First-principles data

SrWO3 (Pm-3m); PBEsol; transport spin polarisation Pt (negative for minority spin): 0.0 %
Sr2Ca3Ge3 (I4cm, tetragonal); r²SCAN; transport spin polarisation Pt (negative for minority spin): 0.0 %; lowest Drude plasma frequency in any crystal direction: 0.45 eV; maximum plasma frequency over all directions: 0.48 eV; ρλ figure of merit: 522.0 10⁻¹⁶ Ω m²; resistivity–mean free path product along the most favorable axis: 496.1 10⁻¹⁶ Ω m²; ρ0λ along the worst transport axis: 536.0 10⁻¹⁶ Ω m²
LiAu2Ga (Fm-3m); r²SCAN; transport spin polarisation Pt (negative for minority spin): 0.0 %; lowest Drude plasma frequency in any crystal direction: 8.42 eV; maximum plasma frequency over all directions: 8.42 eV; ρλ figure of merit: 9.0 10⁻¹⁶ Ω m²; resistivity–mean free path product along the most favorable axis: 9.0 10⁻¹⁶ Ω m²; ρ0λ along the worst transport axis: 9.0 10⁻¹⁶ Ω m²
Nb5Pd4P4 (I4/m, tetragonal); r²SCAN; transport spin polarisation Pt (negative for minority spin): 0.0 %; lowest Drude plasma frequency in any crystal direction: 2.55 eV; maximum plasma frequency over all directions: 2.67 eV; ρλ figure of merit: 23.9 10⁻¹⁶ Ω m²; resistivity–mean free path product along the most favorable axis: 22.9 10⁻¹⁶ Ω m²; ρ0λ along the worst transport axis: 24.5 10⁻¹⁶ Ω m²
NiBi6Br (Cm, monoclinic); r²SCAN+rVV10; transport spin polarisation Pt (negative for minority spin): 0.0 %; rms Fermi velocity: 4.49 10⁵ m/s; lowest Drude plasma frequency in any crystal direction: 0.84 eV; ρλ figure of merit: 49.6 10⁻¹⁶ Ω m²; resistivity–mean free path product along the most favorable axis: 19.2 10⁻¹⁶ Ω m²; ρ0λ along the worst transport axis: 258.6 10⁻¹⁶ Ω m²
YRu2RhB2 (Cmmm); r²SCAN; transport spin polarisation Pt (negative for minority spin): 0.0 %; lowest Drude plasma frequency in any crystal direction: 3.43 eV; maximum plasma frequency over all directions: 5.33 eV; ρλ figure of merit: 12.4 10⁻¹⁶ Ω m²; resistivity–mean free path product along the most favorable axis: 8.2 10⁻¹⁶ Ω m²; ρ0λ along the worst transport axis: 18.2 10⁻¹⁶ Ω m²
Mo5SiP2 (I4/mcm, tetragonal); r²SCAN; transport spin polarisation Pt (negative for minority spin): 0.0 %; lowest Drude plasma frequency in any crystal direction: 3.44 eV; maximum plasma frequency over all directions: 4.60 eV; ρλ figure of merit: 10.6 10⁻¹⁶ Ω m²; resistivity–mean free path product along the most favorable axis: 8.2 10⁻¹⁶ Ω m²; ρ0λ along the worst transport axis: 12.4 10⁻¹⁶ Ω m²
Pd2B (Pnnm, orthorhombic); r²SCAN+rVV10; transport spin polarisation Pt (negative for minority spin): 0.0 %; rms Fermi velocity: 8.11 10⁵ m/s; lowest Drude plasma frequency in any crystal direction: 4.19 eV; ρλ figure of merit: 12.1 10⁻¹⁶ Ω m²; resistivity–mean free path product along the most favorable axis: 7.8 10⁻¹⁶ Ω m²; ρ0λ along the worst transport axis: 22.7 10⁻¹⁶ Ω m²
La2H5 (I4_1/amd, tetragonal); r²SCAN+rVV10; transport spin polarisation Pt (negative for minority spin): 0.0 %; rms Fermi velocity: 4.08 10⁵ m/s; lowest Drude plasma frequency in any crystal direction: 1.88 eV; ρλ figure of merit: 38.9 10⁻¹⁶ Ω m²; resistivity–mean free path product along the most favorable axis: 27.3 10⁻¹⁶ Ω m²; ρ0λ along the worst transport axis: 49.5 10⁻¹⁶ Ω m²
LiAg2Ga (Fm-3m, cubic); r²SCAN; transport spin polarisation Pt (negative for minority spin): 0.0 %; lowest Drude plasma frequency in any crystal direction: 8.56 eV; maximum plasma frequency over all directions: 8.56 eV; ρλ figure of merit: 8.8 10⁻¹⁶ Ω m²; resistivity–mean free path product along the most favorable axis: 8.8 10⁻¹⁶ Ω m²; ρ0λ along the worst transport axis: 8.8 10⁻¹⁶ Ω m²
Cs3Pt2Ge2Br (Cmcm); r²SCAN+rVV10; transport spin polarisation Pt (negative for minority spin): 0.0 %; rms Fermi velocity: 5.86 10⁵ m/s; lowest Drude plasma frequency in any crystal direction: 0.34 eV; ρλ figure of merit: 53.3 10⁻¹⁶ Ω m²; resistivity–mean free path product along the most favorable axis: 18.4 10⁻¹⁶ Ω m²; max. plasma freq.: 4.16 eV
K2RhC2 (P-3m1, trigonal); r²SCAN+rVV10; transport spin polarisation Pt (negative for minority spin): 0.0 %; rms Fermi velocity: 7.60 10⁵ m/s; lowest Drude plasma frequency in any crystal direction: 0.25 eV; ρλ figure of merit: 22.5 10⁻¹⁶ Ω m²; resistivity–mean free path product along the most favorable axis: 7.5 10⁻¹⁶ Ω m²; max. plasma freq.: 7.04 eV
Sr3Tl2Br2 (I4/mmm); r²SCAN+rVV10; transport spin polarisation Pt (negative for minority spin): 0.0 %; rms Fermi velocity: 7.45 10⁵ m/s; ρλ figure of merit: 27.0 10⁻¹⁶ Ω m²; resistivity–mean free path product along the most favorable axis: 18.0 10⁻¹⁶ Ω m²; maximum plasma frequency over all directions: 4.77 eV
SrNiP (P63/mmc); r²SCAN; transport spin polarisation Pt (negative for minority spin): 0.0 %; lowest Drude plasma frequency in any crystal direction: 0.85 eV; maximum plasma frequency over all directions: 5.31 eV; ρλ figure of merit: 14.2 10⁻¹⁶ Ω m²; resistivity–mean free path product along the most favorable axis: 9.7 10⁻¹⁶ Ω m²; ρ0λ along the worst transport axis: 199.9 10⁻¹⁶ Ω m²
T2-phase Ta5GeB2; PBE; transport spin polarisation Pt (negative for minority spin): 0.0 %
CrB-type YSi; r²SCAN; transport spin polarisation Pt (negative for minority spin): 0.0 %